First-principles data

r²SCAN+rVV10 gives Cu(111) with Ag in a quarter of its top layer (remark: the added element's arrangement is assumed) a d-band centre of top-layer Ag relative to the Fermi level of -4.68 eV and a d-band centre of top-layer Cu relative to the Fermi level of -2.69 eV.

transition-state theory on rev-vdW-DF2//r²SCAN+rVV10 gives the reaction Ru(tmm)(CO)3 → Ru(tmm)(CO)2* + CO (Ru(tmm)(CO)3 = tricarbonyl(trimethylenemethane)ruthenium) on 2×1-reconstructed Si(100) with both atoms of each dimer terminated by one H apiece (1.18 nm² cell, gas at 10 Pa) (remark: not checked against measurements; with estimated vibrations) a Arrhenius activation energy of desorption of the gaseous product (250 °C) of 0.11 eV and a log10 of the rate constant of desorption of the gaseous product in s⁻¹ (250 °C) of 11.6.

DLPNO-CCSD(T)/CBS//B3LYP-D4 plus ωB97M-V/SMD solvation predicts that aqueous-phase rupture of the Si–O linkage by the HF₂⁻ ion in a silylated oxide or low-permittivity film modeled as the cluster Si(CH₃)₃-OSi(OH)₃ (3 further explicit waters, etchant at 1 mol/L, associative path) (remark: this method missed its lab check; in ωB97M-V/SMD it lies below a neighboring minimum, so is no barrier from that side) has a Gibbs energy of the first transition state relative to the separated reactants (Si-F forms and 2 H transfers, 25 °C) of 91.0 kJ/mol and a Gibbs energy of the second transition state relative to the separated reactants (Si-O breaks and H transfer, 25 °C) of 79.2 kJ/mol.

rev-vdW-DF2 predicts that the reaction NiCl2* + Si* → NiCl* + SiCl* on Ni/Si-terminated NiSi(111) has a Ni-Cl distance in the transition state (breaking bond) of 2.59 Å, a Cl-Si distance in the transition state (forming bond) of 2.42 Å, a magnitude of the transition state's imaginary frequency (rigid slab) of 126 cm-1, a net Bader charge on the adsorbate in the transition state of -1.00 e and a zero-point correction to the forward barrier of -0.02 eV.